According to r²SCAN, Al incorporated on the Si sublattice (Al_Si) (next to 4 Si) in SnGe2Si5 in I-42m, no. 121 (1 out of 25) has a calculated widest band gap in the vicinity of the Fermi level of 0.607 eV and a calculated gap between the highest occupied and lowest unoccupied levels of 0.000 eV.

At the WC level, Ga incorporated on the Zn sublattice (Ga_Zn) in Sc2TiZnN in P2/m, no. 10 (1 out of 6) (remark: doubtful: it includes the strain energy of another functional's geometry) shows a ΔE_sub of -0.96 eV.

According to PBEsol, As incorporated on the Si sublattice (As_Si) in Sn3Ge8Si in P3m1, no. 156 (1 out of 4) (remark: doubtful: the moment doesn't fit the electron count, so bands are partly filled on this k-mesh) has a total spin moment ms of the cell of 0.761 Bohr magnetons and a largest on-site spin moment of 0.059 Bohr magnetons.

According to HSE12s, a sheet of Hf4NbS10 in C2/m (1 layer) has a density of states N(E) averaged over approximately EF ± 0.2 eV of 0.172 states/eV per atom.